The complex formed by substitutional carbon on the oxygen site and substitutional carbon on the oxygen site (C(O)–C(O)) in monoclinic zirconia (C1-symmetric defect at the 3-fold O site, q = +2) was studied in PBEsol at r²SCAN's lattice (remark: the structure may be metastable in r2SCAN), where its C-C bond distance at the defect site equals 1.260 Å.
The complex formed by substitutional magnesium on the silicon site and the carbon self-interstitial (Mg(Si)–C(i)) in 4H-silicon carbide (4H host, defect with charge -2 and Cs point-group symmetry) was studied in r2SCAN meta-GGA, where its C-C bond distance at the defect site equals 1.332 Å and its total spin magnetic moment equals 0 Bohr magnetons.
Within r2SCAN meta-GGA, the complex formed by substitutional carbon on the oxygen site and substitutional carbon on the oxygen site (C(O)–C(O)) in alpha-alumina (q = +2, point group C1) is found to have a C-C bond distance at the defect site of 1.252 Å and a total spin magnetic moment of 0 Bohr magnetons.
Within r2SCAN meta-GGA, Si on C's site next to interstitial C in C (Fd-3m) (charge -2, Cs symmetry) is found to have a length of the defect's shortest C-C bond of 1.321 Å and a total spin magnetic moment of 0 Bohr magnetons.